{"compound": "Ba2ScBiO6", "space_group": "R-3", "method": "MACE-MPA-0 (machine-learned potential)", "ΔHf [eV/atom]": -2.56}
{"compound": "Ni2GaAl", "space_group": "Fm-3m", "method": "HISS", "DOS within ~0.2 eV of EF [states/eV per atom]": 0.275, "mean Fermi speed [10⁵ m/s]": 11.03}
{"compound": "Ca2Mg3Pd2", "space_group": "C2/m", "system": "+2% biaxial strain in the (001) plane", "method": "r2SCAN+rVV10", "volume [Å3/atom]": 23.0}
{"compound": "AgP2Zr6", "space_group": "P-62m, #189", "method": "GGA-PBEsol", "ΔHf [eV/atom]": -0.70}
{"compound": "AlGaSe4Y6", "space_group": "C2/m, #12", "method": "LDA", "DOS within ~0.4 eV of EF [states/eV per atom]": 0.300}
{"compound": "Al4Hf6NbTa", "space_group": "C2/m, #12", "method": "r²SCAN", "DOS within ~0.4 eV of EF [states/eV per atom]": 0.745, "frequency of the highest optical mode at Γ in the computed cell [cm-1]": 317.8, "mixing energy relative to Hf3NbAl2 and Hf3TaAl2 in the P-3m1 structure [meV atom⁻¹]": -0.124}
{"compound": "Lu2YAlO6", "space_group": "R-3", "method": "PET-MAD-S 1.6+D3(BJ) (machine-learned potential)", "lowest zone-center optical phonon frequency (negative if imaginary) [cm-1]": 123.7, "average lattice thermal conductivity at 300 K [W/(m·K)]": 8.358, "κ_lat ⊥ c at 300 K [W/(m·K)]": 9.284, "c-axis lattice thermal conductivity at 300 K [W/(m·K)]": 6.505, "isotropic average of the lattice thermal conductivity tensor at 300 K in the absence of isotopic disorder [W/(m·K)]": 8.360}
{"compound": "Ga3In4Sb7", "space_group": "R3m, #160", "method": "GGA-PBEsol", "lowest zone-center optical phonon frequency (negative if imaginary) [cm-1]": 20.91, "average lattice thermal conductivity at 300 K [W/(m·K)]": 8.467, "κ_lat ⊥ c at 300 K [W/(m·K)]": 9.125, "c-axis lattice thermal conductivity at 300 K [W/(m·K)]": 7.151, "isotropic average of the lattice thermal conductivity tensor at 300 K in the absence of isotopic disorder [W/(m·K)]": 8.529}